{"compound": "bare Mo(110)", "system": "surface Mo atom (bonded to 10 Mo, and to O of the adsorbate; 0.1 Å above the adsorbate-free surface's top heavy atom; one of 2 alike) beside intact adsorbed HCHO, coverage 0.89 per nm²", "method": "RPBE ΔSCF on r²SCAN+rVV10 geometries", "Mo 3d5/2 BE (vs. E_F, one-point calibration to experiment) [eV]": 227.84, "Mo 3d5/2 CLS relative to the substrate component [eV]": -0.06}